ordered Ge1.5Sn1.5N4 (Pm) by MACE-MPA-0 (machine-learned potential) => polycrystalline shear modulus in the Voigt-Reuss-Hill approximation 43.78 GPa, isotropic Young's modulus in the Voigt–Reuss–Hill (VRH) scheme 119.4 GPa, max. Γ phonon freq. (computed cell) 768.2 1/cm, Poisson's ratio ν_H in the Hill approximation 0.364, empirical Vickers hardness estimate 6.610 GPa, polycrystalline longitudinal elastic wave velocity v_l 6.103 km/s